Within r2SCAN+rVV10, atomic O adsorbed on fluorinated α-Al2O3(0001), with 5.1 terminal F and 5.1 bridging F per nm² (adsorbate density 0.73 nm^-2) (remark: a bond of the surface opens) is found to have a surface preparation energy (distortion to the adsorption geometry) of 2.09 eV, an adsorbate-surface interaction energy E_int at the adsorbed geometry of -3.42 eV, an E_ads,nl (nonlocal dispersion part of the adsorption energy) of -0.10 eV, a ΔZPE_ads of 0.09 eV and a maximum harmonic frequency of the adsorbate of 982 cm^-1.
Within r2SCAN+rVV10, SiPh(OMe)3 adsorbed on α-cristobalite SiO2(101) with 4.9 single silanols per nm² (adsorbed as the whole molecule, 0.61 per square nanometre) is found to have a surface preparation energy (distortion to the adsorption geometry) of 0.31 eV, a deformation energy of the adsorbate of 0.17 eV, an adsorbate-surface interaction energy E_int at the adsorbed geometry of -1.60 eV and an E_ads,nl (nonlocal dispersion part of the adsorption energy) of -0.41 eV.
Within r2SCAN+rVV10, SiH4 adsorbed on the bare (111) surface of Si in a (2×2) adatom plus rest-atom reconstruction (adsorbed as the whole molecule, 0.65 per square nanometre) is found to have a surface preparation energy (distortion to the adsorption geometry) of 0.00 eV, a deformation energy of the adsorbate of 0.00 eV, an adsorbate-surface interaction energy E_int at the adsorbed geometry of -0.25 eV, an E_ads,nl (nonlocal dispersion part of the adsorption energy) of -0.15 eV, a ΔZPE_ads of 0.02 eV and a maximum harmonic frequency of the adsorbate of 2236 cm^-1.
the PCl3/monoclinic ZrO2(-111) adsorption system, bare surface (adsorbed as the whole molecule, 0.75 per square nanometre) was studied in r2SCAN+rVV10 (remark: at best metastable, as a reacted form is lower in r2SCAN+rVV10), where its surface preparation energy (distortion to the adsorption geometry) equals 1.16 eV, its deformation energy of the adsorbate equals 1.29 eV, its adsorbate-surface interaction energy E_int at the adsorbed geometry equals -3.50 eV, its E_ads,nl (nonlocal dispersion part of the adsorption energy) equals -0.41 eV, its ΔZPE_ads equals 0.02 eV and its maximum harmonic frequency of the adsorbate equals 643 cm^-1.
CO2 on NH-terminated TiN(111), with 1 ML NH in the next-layer N sites (adsorbed as the whole molecule, 1.08 per square nanometre) was studied in r2SCAN+rVV10 (remark: an idealized termination; at best metastable, as a reacted form is lower in r2SCAN+rVV10), where its surface preparation energy (distortion to the adsorption geometry) equals 0.02 eV, its deformation energy of the adsorbate equals 0.00 eV, its adsorbate-surface interaction energy E_int at the adsorbed geometry equals -0.21 eV, its E_ads,nl (nonlocal dispersion part of the adsorption energy) equals -0.13 eV, its ΔZPE_ads equals 0.01 eV and its maximum harmonic frequency of the adsorbate equals 2402 cm^-1.
SiCl4-adsorbed hydroxylated m-HfO2 (-111) surface, 2.3 bridging and 2.3 terminal OH groups/nm² (adsorbed as the whole molecule, 0.76 per square nanometre) was studied in r2SCAN+rVV10 (remark: at best metastable, as a reacted form is lower in r2SCAN+rVV10), where its surface preparation energy (distortion to the adsorption geometry) equals 1.40 eV, its deformation energy of the adsorbate equals 2.93 eV, its adsorbate-surface interaction energy E_int at the adsorbed geometry equals -5.65 eV, its E_ads,nl (nonlocal dispersion part of the adsorption energy) equals -0.48 eV, its ΔZPE_ads equals 0.03 eV and its maximum harmonic frequency of the adsorbate equals 745 cm^-1.
adsorbed BF3 on β-Si3N4(0001) terminated with 6.0 F plus 6.0 NH per nm² (adsorbed as the whole molecule, 0.67 per square nanometre) was studied in r2SCAN+rVV10, where its surface preparation energy (distortion to the adsorption geometry) equals 0.02 eV, its deformation energy of the adsorbate equals 0.02 eV, its adsorbate-surface interaction energy E_int at the adsorbed geometry equals -0.43 eV, its E_ads,nl (nonlocal dispersion part of the adsorption energy) equals -0.17 eV, its ΔZPE_ads equals 0.02 eV and its maximum harmonic frequency of the adsorbate equals 1473 cm^-1.
adsorbed NH2 on the clean p(2×2)-reconstructed Si0.5Ge0.5(100) surface with buckled dimers (adsorbed as the whole molecule, 0.82 per square nanometre) was studied in r2SCAN+rVV10 (remark: one random arrangement of the alloy), where its surface preparation energy (distortion to the adsorption geometry) equals 0.71 eV, its deformation energy of the adsorbate equals 0.06 eV, its adsorbate-surface interaction energy E_int at the adsorbed geometry equals -4.35 eV, its E_ads,nl (nonlocal dispersion part of the adsorption energy) equals -0.09 eV, its ΔZPE_ads equals 0.17 eV and its maximum harmonic frequency of the adsorbate equals 3636 cm^-1.
Within r2SCAN+rVV10, NH2 adsorbed on the fluorinated wurtzite ZnO(10-10) surface with a surface F density of 11.9 nm⁻² (adsorbed as the whole molecule, 0.75 per square nanometre) (remark: the gap nearly closes, so it's sensitive to the cell and method; the surface is metastable, as it has a lower form; a bond of the surface opens) is found to have a surface preparation energy (distortion to the adsorption geometry) of 2.58 eV, a deformation energy of the adsorbate of 0.01 eV, an adsorbate-surface interaction energy E_int at the adsorbed geometry of -3.73 eV, an E_ads,nl (nonlocal dispersion part of the adsorption energy) of -0.21 eV, a ΔZPE_ads of 0.22 eV and a maximum harmonic frequency of the adsorbate of 3508 cm^-1.
NH3 adsorbed on fluorinated rutile TiO2(110) with 5.2 terminal and 5.2 bridging F per nm² (adsorbed as the whole molecule, 0.87 per square nanometre) was studied in r2SCAN+rVV10 (remark: the surface is metastable, as it has a lower form), where its surface preparation energy (distortion to the adsorption geometry) equals 1.00 eV, its deformation energy of the adsorbate equals 0.01 eV, its adsorbate-surface interaction energy E_int at the adsorbed geometry equals -1.89 eV, its E_ads,nl (nonlocal dispersion part of the adsorption energy) equals -0.17 eV, its ΔZPE_ads equals 0.16 eV and its maximum harmonic frequency of the adsorbate equals 3564 cm^-1.
EtOH adsorbed on W(110), with half a layer of O in threefold hollows (2×1) (adsorbed as the whole molecule, 0.88 per square nanometre) was studied in r2SCAN+rVV10, where its surface preparation energy (distortion to the adsorption geometry) equals 0.08 eV, its deformation energy of the adsorbate equals 0.07 eV, its adsorbate-surface interaction energy E_int at the adsorbed geometry equals -1.18 eV and its E_ads,nl (nonlocal dispersion part of the adsorption energy) equals -0.35 eV.